Simulation summary

Crystal  Space group  Case  Theory  Formation energy [eV per atom]  expt.
NiCoO₂  R3̄m, #166  -  r2SCAN+U  -1.2  -
ZnGeO₃  C2/c, #15  -  HSEsol  -1.7  -
BiMo₆Te₆I  R3̄, #148  -  rev-vdW-DF2  -0.2  -
Zr₂Ta₂PbSnC₃  P3m1, #156  -  DFT (r2SCAN)  -0.6  -
NaPt₈  P3m1, #156  -  DFT (r2SCAN)  -0.1  -
AuIn₁₁Si₁₂Se₃₆  C2, #5  -  HSE06+D3  -0.6  -
K₂ZnMo₂O₈  P3̄m1, #164  -  DFT (r2SCAN)  -2.1  -
Ni₆Cu₂N  Fm3̄m, #225  -  DFT (r2SCAN)  0.0  -
Ca₂LaAgAsBr₅  P3̄m1, #164  -  r2SCAN+rVV10  -1.9  -
LiBeVO₄  R3, #146  -  DFT (r2SCAN)  -2.7  -
Li₂B₄N₅H  Pnma, #62  -  DFT-PBEsol  -1.1  -
ZrAs₂  P3̄m1, #164  -  DFT (r2SCAN)  -0.3  -
Ca4Ni3Sc(P2O7)4  P1  -  r2SCAN+U  -2.7  -
Hf₅BN₄  I4/m, #87  -  DFT (r2SCAN)  -1.7  -
WMnIr₆  P6̄m2, #187  -  DFT (r2SCAN)  -0.3  -
KTi₃TaSi₆As₂  Amm2, #38  -  DFT (r2SCAN)  -0.6  -
Sc₄ZrN₅  Cmmm, #65  -  DFT (r2SCAN)  -2.2  -
NbSiSb  P4/nmm, #129  -  DFT (r2SCAN)  -0.5  -
Hf₂HgPbN  P3m1, #156  -  DFT (r2SCAN)  -0.7  -
Ca₂Zr₃Ge₄  P2₁/c, #14  -  DFT-PBEsol  -0.8  -
phenakite (Be₂SiO₄)  -  -  hybrid DFT (HSE06)  -2.9  formation enthalpy -2143.1 kJ/mol (phenakite, 298 K)
Hf3C2Sb2  P-3m1  -  DFT-PBEsol  -0.8  -
La12H(NH)(NH2)3As10  P1  -  r2SCAN+D4  -1.3  -
Ti2CBi  Pmmn  no spin  r2SCAN+rVV10  -0.7  -
ScHf₂ZrC₂N₂  R3̄m, #166  -  DFT (r2SCAN)  -1.6  -
Tb7BiO12  Pa-3  -  hybrid DFT (HSE06)  -3.3  -
Ni₅Be₂Bi  P4/nmm, #129  -  DFT (r2SCAN)  -0.2  -
HgGaO2  C2/m  -  r2SCANh  -1.4  -
Li₂WO₄  R3̄, #148  -  PBE0  -2.3  formation enthalpy -1604 kJ/mol (trigonal)
Cs₂CdSiO₄  I4̄, #82  -  hybrid DFT (HSE06)  -2.0  -
TaSeBr  C2/m, #12  no spin  vdW-DF-cx  -0.8  -
Sn₂GeO₆  P4₂/mnm, #136  -  r2SCAN+rVV10  -1.9  -